Simulation summary

a-ZrO2 with a largely disordered AlLu overlayer, with 4.5 O/nm² at the interface
functional: r²SCAN
remark: a learned potential made the glass; this method failed its lab check
EWF: 3.346 eV

a-HfSiO4 with a crystalline Mo3TaN4 overlayer
functional: r²SCAN
remark: a learned potential made the glass; this method failed its lab check
EWF: 3.891 eV